According to ωB97M-V//ωB97X-D3(BJ), the reaction GeCl₃(OAc)(g) + e⁻ → GeCl₂(OAc)⁻(g) + Cl(g) (remark: not checked against measurements) has a 0 K thermochemical limit for the reaction of 0.00 eV. According to optB88-vdW//r2SCAN+rVV10, H2 adsorbed on a full inhibitor layer of bis(dimethylamino)dimethylsilane (bound by SiMe2(NMe2)2 + H* → SiC4H12N* + C2H7N; 2.1 per nm²) on a-SiO₂ with a surface OH coverage of 4.1 per nm² (1.45 nm² supercell) (remark: r2SCAN+rVV10 missed its lab check on layers' densities and losses; one patch of a glass that a learned potential made; the slab has a lower form) has a non-dissociative adsorption energy (negative if bound) of -0.11 eV. According to r2SCAN+rVV10, an isolated slab with 8 metal-atom layers built from bulk ferroelectric Pca21 ZrO₂ in the (011) orientation (polar axis along c, 1 HCl adsorbed on each surface per 38 Å² cell) (remark: not checked against measurements; it may have no barrier to the lower form; only metastable) has a mean bond length of Cl bound to 1 cation (at the polarization's positive face) of 2.44 Å, a mean Bader charge of Cl bound to 1 cation (at the polarization's positive face) of -0.69 e, a mean d(M–O_3c) at the P⁺ surface of 2.11 angstrom, a ⟨q_Bader⟩ of O_3c at the positive polar surface of -1.30 e, a ⟨d(M–OH)⟩ for μ_2-OH on the P+ face of 2.21 angstrom and a ⟨q_Bader⟩ for OH coordinated by 2 cations on the positive polar face of -0.72 e. At the r2SCAN level, an O atom (bonded to 2 In and 2 Zn; 2.98 Å from the defect) at interstitial H (charge -1; as H on metal; nearest metals Zn at 1.7 Å, Zn at 1.9 Å, Zn at 2.1 Å, Ga at 2.7 Å and Zn at 2.7 Å) in InGaZnO₄ (amorphous, low density, 5.53 g/cm³) (remark: not checked against measurements; a learned potential made the glass; usually not the lowest form at this charge; without the cell's charged background, about 0.2 eV higher per unit of positive charge; with the core hole its sign may differ) shows an O 1s XPS binding energy shift (initial-state approximation) referenced to the mean of all O sites in the defect-free film of -0.27 eV and an initial-state chemical shift of the O 1s XPS binding energy from the same atom's defect-free value of -0.22 eV. According to transition-state theory on r2SCAN+rVV10, the reaction Si-H* + RuCpEt(CO)2 → Si-RuEt(CO)2* + CpH (RuCpEt(CO)2 = dicarbonyl(cyclopentadienyl)(ethyl)ruthenium) on Si(100)-(2×1) with H-Si-Si-H surface dimers (one H per dimer atom) (1.18 nm² supercell, gas pressure 10 Pa) (remark: not checked against measurements) has an Arrhenius activation energy for desorption of the gaseous product at 250 °C of 0.57 eV, a log10 of the pre-exponential factor for product desorption in s⁻¹ at 250 °C of 17.7 and a log10 k in s⁻¹ for the product desorption step at 250 °C of 12.2. At the HSE06 on r2SCAN geometries level, InP (F-43m) with Cd on 6.25% of the In sites (1.2×10²¹ cm⁻³) (periodic array of neutral dopants, at the undoped r2SCAN+rVV10 lattice, no spin-orbit coupling) (remark: this method missed its lab check) shows a calculated dopant-induced band-gap change ΔE_g between host-derived band edges of -0.033 eV. At the r2SCAN level, a defect pair of a silicon dopant on a hafnium site and a fluorine dopant on an oxygen site in monoclinic HfO₂ (charge +1, at a 3-fold site of O, C1 symmetry, atom: the defect's Si, with 5 O as neighbours) shows a largest eigenvalue of the on-site force-constant matrix (all other atoms held fixed) of 30.4 eV/Å², a middle eigenvalue of the on-site force-constant matrix with all other atoms held fixed of 24.1 eV/Å² and a minimum principal value of the onsite force-constant tensor Φ_ii (all other atoms clamped) of 23.3 eV/Å². According to r2SCAN-D4//PBE0-D3(BJ), the gas-phase reaction InBr3 + H2O → InBr2(OH) + HBr (remark: not checked against measurements) has a reaction enthalpy at 298 K of 95.6 kJ/mol. At the rev-vdW-DF2 level, an interstitial F atom beneath the Mo₃Si(110) surface with Si termination (F areal density 1.5 nm⁻², energetically preferred site in the top 2.15 Å of the solid) (remark: this method missed its lab check on pure metals) shows an energy of absorption per F atom from HF gas, releasing ½ H₂ gas (negative for exothermic uptake) of 4.06 eV and an energy relative to adsorbed F of 5.22 eV. At the B2GP-PLYP-D3(BJ)//ωB97X-D3(BJ) level, electron-impact ion-pair formation from gas-phase Hf(CF₃)Cl₃ giving rearranged Hf(CF₃)Cl₂⁺ and Cl⁻ (remark: not checked against measurements) shows a 0 K thermochemical limit for the reaction of 7.49 eV. According to B3LYP-D4/C-PCM, the aqueous cleavage of the Si-Si bond of SiF-Si across the dimer of a nine-atom cage cut from Si(100) and capped with H (a cluster model of silicon) by F⁻ (3 added explicit waters, c(etchant) = 1 mol/L, along the associative path) (remark: this method missed its lab check) has a Gibbs energy change at 25 °C on going from the structure at the foot of the ωB97M-V barrier to the one at its top of 62.5 kJ/mol. According to LC-ωPBE-D3(BJ)/SMD//B3LYP-D4, the aqueous oxidation of the Si-Si bond of SiH3-SiH3 (a cluster model of silicon) by H2O2 (3 further explicit waters, etchant at 1 mol/L, an alternative to the lowest path found, multistep oxidation) (remark: this method missed its lab check) has a Gibbs free energy barrier at 25 °C (largest rise from the reactants or any preceding minimum) of 158.4 kJ/mol. At the r2SCAN+rVV10 level, the reaction H* + H* → H2(g) (recombinative desorption) at neighbouring atoms of two dimers in one row (Si-H and Si-H) on otherwise clean Si(001)-2×1 in which one C atom sits in the nearest like top site that has no bond to the site (2.36 nm² surface cell) (remark: a bare dimer is flat rather than buckled in some state; a state with two lone dangling bonds may have a lower, spin-polarized form) shows a change in zero-point energy on reaction to the separated products of -0.16 eV. According to harmonic transition-state theory on RPBE//rev-vdW-DF2, the reaction cyclo[CCHCHCHCHCH]* → cyclo[CCCHCHCHCH]* + H* on Ru(10-11) has a decadic logarithm of the forward rate coefficient in s⁻¹ at 200 °C of 9.1, a decadic logarithm of the forward rate coefficient in s⁻¹ at 300 °C of 9.8, a decadic logarithm of the forward rate coefficient in s⁻¹ at 400 °C of 10.4 and a log10 k_b (s⁻¹ per site, unit coverages) at 300 °C of 7.1. At the transition-state theory on r2SCAN+rVV10 level, the reaction O-H* + Ru(dmpd)2 → O-Ru(dmpd)* + Hdmpd (Ru(dmpd)2 = bis(2,4-dimethylpentadienyl)ruthenium) on Cu2O(100) with 5.6 bridging OH per nm² (a model of copper's native oxide) (1.43 nm² cell, gas at 10 Pa) (remark: this method missed its lab check on sticking probabilities; the saddle may be that of another motion) shows an Arrhenius E_a of the reaction from the adsorbed state at 250 °C of 1.07 eV, a log10 of the first-order pre-exponential factor for reaction of the adsorbed species in s⁻¹ at 250 °C of 13.2, a decadic logarithm of the rate coefficient in s⁻¹ for reaction out of the adsorbed state at 250 °C of 2.9, a log k_b (base 10, backward reaction, s⁻¹) at 250 °C of 7.3 and a decadic logarithm of the reaction probability per incident molecule at 250 °C of -6.2. At the r2SCAN level, an O atom (bonded to 2 In and 1 Zn; 3.64 Å from the defect) at interstitial H (charge +1; as a hydroxyl; nearest metals In at 2.6 Å, In at 2.7 Å, Zn at 2.9 Å, In at 2.9 Å and In at 3.1 Å) in amorphous InGaZnO_x (In/Ga/Zn molar ratio 3/1/1) (remark: such values missed their lab check; a learned potential made the glass) shows a ¹⁷O C_Q of 4.71 MHz and a η_Q of 0.72.